First-principles data

We ran DFT (r2SCAN) on Y₄N₂S₃ (space group Pnnm, #58) and found that its mh* (∥ c) is 0.86 m_0 and its effective mass of holes in the a direction is 1.3 m_0. We ran DFT (r2SCAN) on Cu4O(AsO4)2 (space group Pnma) and found that its effective mass of holes in the a direction is 10 m_0, its mh* (∥ c) is 22 m_0 and its hole eff. mass (b direction) is 36 m_0. We ran DFT (r2SCAN) on CsYSiO₄ (space group P2₁/m, #11) and found that its hole eff. mass (b direction) is 1.8 m_0 and its effective mass of holes in the a direction is 8.8 m_0. We ran DFT (r2SCAN) on ZrO₂ (zirconia) (space group C2/m, #12) and found that its hole effective mass at 10° from the normal to the bc plane is 1.5 m_0, its hole eff. mass (b direction) is 2.9 m_0 and its hole band mass in a direction inclined at 10° to [001] is 7.0 m_0. We ran r²SCAN+rVV10 on K₂Ca₂SbP (space group P4mm, #99) and found that its ab-plane hole mass is 2.1 m_0. We ran r²SCAN+rVV10 on AcCd₃P₃ (space group P6₃/mmc, #194) and found that its ab-plane hole mass is 0.38 m_0 and its mh* (∥ c) is 1.6 m_0. When CsTmO₂ (space group R-3m, #166) is calculated with DFT (r2SCAN), the ab-plane hole mass is 2.8 m_0 and the mh* (∥ c) is 1.2 m_0. When Cm(OH)₂Br (space group P2₁/m, #11) is calculated with DFT (r2SCAN), the effective mass of holes in the a direction is 0.92 m_0, the hole eff. mass (b direction) is 2.4 m_0 and the effective mass of holes along c* is 37 m_0. When Cs₂PdI₆ (space group I4/mmm, #139) is calculated with r²SCAN+rVV10, the ab-plane hole mass is 1.1 m_0 and the mh* (∥ c) is 1.5 m_0. We ran r²SCAN+rVV10 on C₁₅H₁₁ClO (space group P-1, #2) and found that its effective hole mass along a direction 4 degrees from the crystallographic b axis is 3.8 m_0 and its hole effective mass at 10° from the normal to the bc plane is 27 m_0. We ran DFT (r2SCAN) on LiNbO₃ (lithium niobate) (space group P2₁/c, #14) and found that its hole eff. mass (b direction) is 2.6 m_0, its effective hole mass along a direction 28° from the a axis is 8.7 m_0 and its hole mass 5° off [101] is 10 m_0. When KSbBr₄ (space group C2/c, #15) is calculated with r²SCAN+rVV10, the hole mass 2° off [10−1] is 1.7 m_0, the hole eff. mass (b direction) is 3.8 m_0 and the hole mass 10° off [101] is 7.1 m_0. When wurtzite beryllium telluride (space group P6₃mc, #186) is calculated with DFT (r2SCAN), the ab-plane hole mass is 0.52 m_0 and the mh* (∥ c) is 0.85 m_0. We ran DFT (r2SCAN) on CuZn₂SeO₆ (space group C2/c, #15) and found that its hole band mass in a direction inclined at 3° to [001] is 23 m_0. When C₄H₁₂N₂NiO₆S₂ (space group P2₁/c, #14) is calculated with r²SCAN+rVV10, the effective hole mass along a direction 22° from the a axis is 4.8 m_0, the hole eff. mass (b direction) is 6.2 m_0 and the hole mass 14° off [101] is 17 m_0. We ran DFT (r2SCAN) on Ba3Ho4O9 (space group R32) and found that its ab-plane hole mass is 5.0 m_0 and its mh* (∥ c) is 1.9 m_0. When C2H24Co2N22O8 (space group P-1) is calculated with r²SCAN+rVV10, the hole mass 17° off [10−1] is 3.4 m_0 and the hole mass 4° off [101] is 10 m_0. We ran r²SCAN+U on RbV(SO4)2 (space group P-3) and found that its ab-plane hole mass is 3.9 m_0. When GdCuS₂ (space group P2₁/c, #14) is calculated with DFT (r2SCAN), the hole mass 7° off [101] is 0.35 m_0, the hole mass 10° off [10−1] is 1.3 m_0 and the hole eff. mass (b direction) is 1.9 m_0. When Gd(SO₄)F (gadolinium fluoride sulfate) (space group Pnma, #62) is calculated with DFT (r2SCAN), the effective mass of holes in the a direction is 5.6 m_0, the mh* (∥ c) is 12 m_0 and the hole eff. mass (b direction) is 16 m_0. When FrGdS₄ (space group P4/nbm, #125) is calculated with r²SCAN+rVV10, the ab-plane hole mass is 0.38 m_0. When Pb₃Zr₂TiO₉ (space group P3m1, #156) is calculated with DFT (r2SCAN), the ab-plane hole mass is 0.76 m_0 and the mh* (∥ c) is 0.96 m_0. We ran r²SCAN+rVV10 on KAgYCl₅ (space group C2/c, #15) and found that its hole eff. mass (b direction) is 5.3 m_0, its effective hole mass along a direction 11° from the a axis is 6.6 m_0 and its valence-band hole effective mass at an angle of 11° to the reciprocal axis c* is 8.2 m_0. When LiAsO2 (space group P21/c) is calculated with r²SCAN+rVV10, the hole eff. mass (b direction) is 1.1 m_0, the hole mass 16° off [101] is 5.7 m_0 and the hole mass 8° off [10−1] is 17 m_0. When C₁₃H₁₄N₂O₃ (space group P-1, #2) is calculated with r²SCAN+rVV10, the effective mass of holes in the a direction is 1.0 m_0 and the hole mass 8° off [01−1] is 45 m_0. We ran DFT (r2SCAN) on LaTaN₃ (space group Cm, #8) and found that its hole eff. mass (b direction) is 1.6 m_0, its hole mass 10° off [10−1] is 2.9 m_0 and its hole mass 29° off [101] is 4.0 m_0. We ran r²SCAN+rVV10 on LiInP₂Se₆ (space group C2, #5) and found that its hole eff. mass (b direction) is 0.54 m_0, its effective hole mass along a direction 5° from the a axis is 0.55 m_0 and its valence-band hole effective mass at an angle of 5° to the reciprocal axis c* is 4.0 m_0. When CdO (cadmium oxide) (space group R3m, #160) is calculated with DFT (r2SCAN), the ab-plane hole mass is 1.6 m_0 and the mh* (∥ c) is 2.6 m_0. When KLiPuBr6 (space group P-31c) is calculated with r²SCAN+rVV10, the ab-plane hole mass is 2.8 m_0 and the mh* (∥ c) is 15 m_0. We ran r²SCAN+rVV10 on K₃TmBi₂S₆ (space group C2/m, #12) and found that its hole eff. mass (b direction) is 0.63 m_0 and its effective mass of holes in the a direction is 0.67 m_0. We ran r²SCAN+rVV10 on KCuAl₂Cl₈ (space group R-3, #148) and found that its ab-plane hole mass is 30 m_0. When C₁₃H₁₂Br₂N₂Zn (space group P-1, #2) is calculated with r²SCAN+rVV10, the effective hole mass along a direction 8° from the a axis is 1.1 m_0 and the hole band mass in a direction inclined at 10° to [001] is 2.5 m_0.